Computed values

| Formula | Symmetry | Functional | Maximum first-shell O–neighbour separation r_max [angstrom] |
|---|---|---|---|
| GaNbO4 | Pmc21 | DFT (PBEsol) | 2.044 |